DFT-HSE06 gives zinc- and hafnium-codoped wurtzite Al0.75Sc0.25N, with 4.17% and 4.17% of cation sites occupied, respectively (single-domain, fully relaxed Al32Sc12Hf2Zn2N48 supercell, one special quasi-random structure) (remark: the same calculation in r2SCAN+rVV10 missed its lab check) a d33 of 17.7 pm/V, a d31 of -6.5 pm/V, a d15 of -2.7 pm/V and an effective d33,f of a film clamped by its substrate, along c of 10.27 pm/V.

DFT-PBEsol gives w-GaN (stress-free, single domain) (remark: not checked against measurements) a d33 of 2.7 pm/V, a d31 of -1.4 pm/V, a d15 of -3.2 pm/V and an effective d33,f of a film clamped by its substrate, along c of 1.96 pm/V.

DFT-HSE06 predicts that wurtzite-structure Al0.75Sc0.25N with 18.8% cation-site occupancy by zirconium and 6.25% charge-compensating metal-site vacancies (single-domain, fully relaxed Al24Sc12Zr9N48 supercell, one special quasi-random structure) (remark: the same calculation in r2SCAN+rVV10 missed its lab check) has a d33 of 45.8 pm/V, a d31 of -15.7 pm/V, a d15 of -0.6 pm/V and an effective d33,f of a film clamped by its substrate, along c of 21.43 pm/V.

DFT (LDA) gives wurtzite AlN with Sc on 33.3% of the cation sites, with the dopants confined to every second basal plane (stress-free, Al32Sc16N48 cell, single domain) a d33 of 19.7 pm/V, a d31 of -7.5 pm/V, a d15 of -3.5 pm/V and an effective d33,f of a film clamped by its substrate, along c of 10.10 pm/V.

DFT-r2SCAN predicts that wurtzite GaN with Zn on 6.25% of the cation sites and compensating vacancies on 2.08% of the N sites (stress-free, one quasi-random Ga45Zn3N47 cell, single domain) (remark: the same calculation in r2SCAN+rVV10 missed its lab check) has a d33 of 2.7 pm/V, a d31 of -1.4 pm/V, a d15 of -3.2 pm/V and an effective d33,f of a film clamped by its substrate, along c of 2.05 pm/V.

DFT-r2SCAN predicts that wurtzite Ga0.75Sc0.25N containing 12.5 at.% lutetium relative to total cations (single-domain, fully relaxed Ga30Sc12Lu6N48 supercell, one special quasi-random structure) (remark: the same calculation in r2SCAN+rVV10 missed its lab check) has a d33 of 19.2 pm/V, a d31 of -7.2 pm/V, a d15 of -2.7 pm/V and an effective d33,f of a film clamped by its substrate, along c of 10.45 pm/V.

r2SCAN+rVV10 gives wurtzite GaN with Mg on 16.7% of the cation sites and Zr on 16.7% of the cation sites (stress-free, one quasi-random Ga32Mg8Zr8N48 cell, single domain) (remark: this method missed its lab check) a d33 of 11.4 pm/V, a d31 of -4.3 pm/V, a d15 of -3.8 pm/V and an effective d33,f of a film clamped by its substrate, along c of 7.48 pm/V.

DFT-PBEsol predicts that polar orthorhombic (Pca21) ZrO2 with Cr on 6.25% of the cation sites and compensating vacancies on 1.56% of the O sites (stress-free, one quasi-random Zr30Cr2O63 cell, single domain, axis 1 the long one and 3 along the polarization as counted from fluorite) (remark: not checked against measurements) has a d33 of -3.3 pm/V, a d31 of -1.4 pm/V, a d32 of -2.5 pm/V, a d15 of -2.5 pm/V, a d24 of 8.7 pm/V and an effective d33,f of a film clamped by its substrate, along c of -4.58 pm/V.

DFT-PBEsol predicts that polar orthorhombic (Pca21) Hf0.5Zr0.5O2 with Nb on 12.5% of the cation sites and N on 6.25% of the anion sites (zero stress, single Hf14Zr14Nb4O60N4 SQS, single domain, axis 1 ∥ long axis, axis 3 ∥ P (fluorite reference)) (remark: not checked against measurements) has a d33 of -1.4 pm/V, a d31 of -3.6 pm/V, a d32 of -2.6 pm/V, a d15 of -4.3 pm/V, a d24 of 9.6 pm/V and an effective d33,f of a film clamped by its substrate, along c of -3.34 pm/V.

DFT-HSE06 gives wurtzite GaN containing 8.33 at.% lutetium relative to total cations (single-domain, fully relaxed Ga44Lu4N48 supercell, one special quasi-random structure) (remark: the same calculation in r2SCAN+rVV10 missed its lab check) a d33 of 4.3 pm/V, a d31 of -2.0 pm/V, a d15 of -3.1 pm/V and an effective d33,f of a film clamped by its substrate, along c of 3.02 pm/V.

r2SCAN+rVV10 predicts that O-deficient orthorhombic Pca2_1 Hf0.75Zr0.25O2 with uncompensated vacancies on 4.69% of the O sites (zero stress, single Hf24Zr8O61 SQS, single domain, axis 1 ∥ long axis, axis 3 ∥ P (fluorite reference)) (remark: not checked against measurements) has a d33 of -3.7 pm/V, a d31 of -1.5 pm/V, a d32 of -2.0 pm/V, a d15 of -1.9 pm/V, a d24 of 6.9 pm/V and an effective d33,f of a film clamped by its substrate, along c of -4.84 pm/V.

DFT-HSE06 predicts that calcium- and silicon-codoped wurtzite AlN, with 12.5% and 12.5% of cation sites occupied, respectively (single-domain, fully relaxed Al36Ca6Si6N48 supercell, one special quasi-random structure) (remark: the same calculation in r2SCAN+rVV10 missed its lab check) has a d33 of 6.2 pm/V, a d31 of -2.6 pm/V, a d15 of -3.6 pm/V and an effective d33,f of a film clamped by its substrate, along c of 4.45 pm/V.

DFT-HSE06 predicts that Zr-doped o-HfO2 (Pca2₁) at 25% of the cation sites, with the dopants layered in successive adjacent cation planes perpendicular to b (stress-free Hf24Zr8O64 cell, monodomain, 1 = long axis, 3 = polarization direction with fluorite as the nonpolar reference) (remark: not checked against measurements) has a d33 of -1.7 pm/V, a d31 of -3.8 pm/V, a d32 of -1.7 pm/V, a d15 of -3.4 pm/V, a d24 of 5.8 pm/V and an effective d33,f of a film clamped by its substrate, along c of -3.22 pm/V.

DFT (LDA) gives wurtzite GaN with Zr on 12.5% of the cation sites and compensating vacancies on 4.17% of the cation sites (stress-free, one quasi-random Ga40Zr6N48 cell, single domain) (remark: the same calculation in r2SCAN+rVV10 missed its lab check) a d33 of 8.7 pm/V, a d31 of -3.1 pm/V, a d15 of -3.4 pm/V and an effective d33,f of a film clamped by its substrate, along c of 6.31 pm/V.

DFT-PBEsol gives La,Gd-codoped polar orthorhombic (Pca2_1) ZrO2 with La on 3.12% and Gd on 3.12% of the cation sites and compensating vacancies on 1.56% of the O sites (zero stress, single Zr30LaGdO63 SQS, single domain, axis 1 ∥ long axis, axis 3 ∥ P (fluorite reference)) (remark: not checked against measurements) a d33 of -3.0 pm/V, a d31 of -1.5 pm/V, a d32 of -3.9 pm/V, a d15 of -2.9 pm/V, a d24 of 9.5 pm/V and an effective d33,f of a film clamped by its substrate, along c of -4.81 pm/V.

DFT (LDA) gives wurtzite GaN with Zn on 16.7% of the cation sites and Hf on 16.7% of the cation sites (stress-free, one quasi-random Ga32Zn8Hf8N48 cell, single domain) (remark: the same calculation in r2SCAN+rVV10 missed its lab check) a d33 of 9.8 pm/V, a d31 of -3.9 pm/V, a d15 of -3.8 pm/V and an effective d33,f of a film clamped by its substrate, along c of 6.33 pm/V.